First-principles data

| Compound | Space group | Method | Result |
|---|---|---|---|
| LiPdAlF6 | P-31c | r2SCAN meta-GGA | Vzz(Li) -0.015 ×10²¹ V/m²; EFG asymmetry parameter η at the Li site 0.00; Li NQCC (absolute value) 0.015 MHz; highest nuclear quadrupole resonance frequency of lithium 0.007 MHz; Vzz(Al) 0.20 ×10²¹ V/m²; EFG asymmetry parameter η at the Al site 0.00 |
| Sr3ScIrO6 | R-3c | r2SCAN meta-GGA | Vzz(Sr) 4.22 ×10²¹ V/m²; EFG asymmetry parameter η at the Sr site 0.53; Sr NQCC (absolute value) 31.1 MHz; highest nuclear quadrupole resonance frequency of strontium 5.07 MHz; Vzz(Sc) -5.64 ×10²¹ V/m²; EFG asymmetry parameter η at the Sc site 0.00 |
| YZrRu6B4 | Pmmm | r2SCAN meta-GGA | Vzz(Y) 11.0 ×10²¹ V/m²; EFG asymmetry parameter η at the Y site 0.15; Vzz(Zr) 4.40 ×10²¹ V/m²; EFG asymmetry parameter η at the Zr site 0.72; Zr NQCC (absolute value) 18.7 MHz; highest nuclear quadrupole resonance frequency of zirconium 5.19 MHz |
| Cm2MoN4 | Fddd | r2SCAN meta-GGA | Vzz(Mo) -10.9 ×10²¹ V/m²; EFG asymmetry parameter η at the Mo site 0.89; Mo NQCC (absolute value) 5.78 MHz; highest nuclear quadrupole resonance frequency of molybdenum 1.56 MHz; Vzz(N) -1.84 ×10²¹ V/m²; EFG asymmetry parameter η at the N site 0.94 |
| NiSn4 | P4/mmm | r2SCAN meta-GGA | Vzz(Ni) -0.93 ×10²¹ V/m²; EFG asymmetry parameter η at the Ni site 0.00; Ni NQCC (absolute value) 3.66 MHz; highest nuclear quadrupole resonance frequency of nickel 1.83 MHz; Vzz(Sn) 7.15 ×10²¹ V/m²; EFG asymmetry parameter η at the Sn site 0.57 |
| YPdPtAl | P-3m1 | r2SCAN meta-GGA | Vzz(Y) -5.34 ×10²¹ V/m²; EFG asymmetry parameter η at the Y site 0.00; Vzz(Pd) -1.71 ×10²¹ V/m²; EFG asymmetry parameter η at the Pd site 0.00; Pd NQCC (absolute value) 27.2 MHz; highest nuclear quadrupole resonance frequency of palladium 8.17 MHz |
| Hf8NiIr3 | C222 | r2SCAN meta-GGA | Vzz(Ni) 2.78 ×10²¹ V/m²; EFG asymmetry parameter η at the Ni site 0.20; Ni NQCC (absolute value) 10.9 MHz; highest nuclear quadrupole resonance frequency of nickel 5.48 MHz |
| Y12Ni5In | Immm | r2SCAN meta-GGA | Vzz(In) 2.97 ×10²¹ V/m²; EFG asymmetry parameter η at the In site 0.57; In NQCC (absolute value) 55.4 MHz; highest nuclear quadrupole resonance frequency of indium 8.98 MHz |